DFT results

Crystal & Case & Theory & Remark & Result \\
\hline
the reaction TiCpCl3* → Ti(cyclo[CCHCHCHCH])Cl3* + H* on Si-terminated C54-TiSi2(111) precovered with 7.3 CH3 per nm² & 1.36 nm² cell & harmonic transition-state theory on optB88-vdW//rev-vdW-DF2 & the same calculation in rev-vdW-DF2 missed its lab check on clean surfaces' barriers; the surface itself rearranges; the layer rearranges into a lower form than its reference; counts from the reactant's rearranged layer; the top may be too high, as its layer is in a higher form than the reactant's; may include a further rebuilding of the surface; may be too fast, as any rise to the separated fragments isn't counted & log10 of the forward rate constant in s⁻¹ (200 °C) -12.0; log10 of the forward rate constant in s⁻¹ (300 °C) -7.9; log10 of the forward rate constant in s⁻¹ (400 °C) -4.9 \\
InGaZnO₄ in the amorphous phase & O atom (bonded to 1 In, 1 Ga and 2 Zn at 1.85 to 2.53 Å), pristine structure from quench run 8 & r²SCAN & such values missed their lab check; a learned potential made the glass & quadrupole coupling C_Q of ¹⁷O -2.85 MHz; field-gradient asymmetry η 0.66 \\
clean p(2×2)-reconstructed Ge(100) surface with asymmetric (buckled) dimers after uptake of 6.3 O atoms/nm² & in-plane supercell area: 1.28 nm2 & r²SCAN+rVV10 & a rebuilt layer, which a real surface needn't reach; from a provisional projection & mean O-Ge ICOHP (added O bonded to 2 Ge) -7.33 eV; mean O-Ge bond order ICOBI (added O bonded to 2 Ge) 0.80 \\
3C-SiC (space group F-43m) doped with 1.5×10²¹ cm⁻³ In occupying 3.12% of the C sites & non-SOC calculation, ordered array of neutral impurities, host at its undoped r2SCAN lattice constants & LAK on r²SCAN geometries & not checked against measurements; one dopant per cell can't show mixed charge states & number of free carriers per dopant in the host's bands 0.00 \\